Simulation summary

A neutral B interstitial in Be2YNbSi2 in P-3m1 (under +2% of biaxial strain in the (0001) plane (on the ordered crystal's own axes), 24-atom cell) was studied in GGA-PBEsol, where its largest shift of a host atom equals 0.276 Å.

YTaC2 in R-3m was studied in DFT-LDA, where its density of states within about 0.2 eV of the Fermi level equals 0.171 states/eV per atom, its shear modulus (Hill average) equals 167.6 GPa, its Young's modulus (Hill average) equals 406.7 GPa, its elastic constant C11 equals 451.6 GPa, its elastic constant C12 equals 111.4 GPa and its elastic constant C13 equals 137.7 GPa.